CoNiGa2 (space group P4/mmm), 1 + 1 superlattice; GGA-PBEsol; mean density of states in a window of roughly ±0.4 eV centred on E_F 0.518 states/eV per atom
hexagonal TiCuAu (space group P6/mmm), superlattice period 1 + 1; GGA-PBEsol; mean density of states in a window of roughly ±0.4 eV centred on E_F 0.724 states/eV per atom
CrNi3 (space group P4/mmm); vdW-DF-cx; mean density of states in a window of roughly ±0.4 eV centred on E_F 1.485 states/eV per atom
LaRhPdSbAs (space group P4/nmm); MS2; mean density of states in a window of roughly ±0.4 eV centred on E_F 0.423 states/eV per atom
Li2Cd2Ag (space group P4/m), 1 + 1 superlattice; GGA-PBEsol; mean density of states in a window of roughly ±0.4 eV centred on E_F 0.306 states/eV per atom
rhombohedral VIr2Si3 (space group R3m); r²SCAN; mean density of states in a window of roughly ±0.4 eV centred on E_F 0.363 states/eV per atom
Mn2VSi (space group F-43m); DFT-LDA; mean density of states in a window of roughly ±0.4 eV centred on E_F 1.355 states/eV per atom; near-E_F spin polarization 27.64 %; maximum spin magnetic moment on a single atom 1.082 μ_B
rhombohedral Mg2PdCu3 (space group R-3m); MN12-SX; mean density of states in a window of roughly ±0.4 eV centred on E_F 0.242 states/eV per atom
Rh2PtTi4 (space group R-3m); MS2; mean density of states in a window of roughly ±0.4 eV centred on E_F 1.109 states/eV per atom
monoclinic Sn2CdGeSeSTe2 (space group Pm), superlattice period 1 + 1; HSE; mean density of states in a window of roughly ±0.4 eV centred on E_F 0.115 states/eV per atom
A15 Nb3Te; r²SCAN+SOC; mean density of states in a window of roughly ±0.4 eV centred on E_F 0.487 states/eV per atom
TiWSi2O8 (space group Imm2), 1 + 1 superlattice; DFT-LDA; mean density of states in a window of roughly ±0.4 eV centred on E_F 0.353 states/eV per atom; maximum spin magnetic moment on a single atom 0.169 μ_B; near-E_F spin polarization 9.27 %
Mn2Co4SiGe (space group P4/mmm), 1 + 1 superlattice; GGA-PBEsol; mean density of states in a window of roughly ±0.4 eV centred on E_F 0.395 states/eV per atom; near-E_F spin polarization 58.39 %; maximum spin magnetic moment on a single atom 3.045 μ_B; E_MCA (positive: easy axis, negative: easy plane) 0.002 meV per atom; magnetocrystalline anisotropy energy density (positive for an easy axis) 0.031 MJ/m³; μ_orb of the most magnetic element 0.014 μ_B
Ni2MnFe (space group Pmma), 2 + 2 superlattice; r²SCAN-L (remark: not the ground state); mean density of states in a window of roughly ±0.4 eV centred on E_F 0.977 states/eV per atom; near-E_F spin polarization 13.79 %; maximum spin magnetic moment on a single atom 2.559 μ_B
tetragonal ZrNb2N (space group P4/nmm); BEEF-vdW; mean density of states in a window of roughly ±0.4 eV centred on E_F 0.808 states/eV per atom
orthorhombic Ca4Pt4AlCd (space group Pmmn), superlattice period 2 + 2; GGA-PBEsol; mean density of states in a window of roughly ±0.4 eV centred on E_F 0.418 states/eV per atom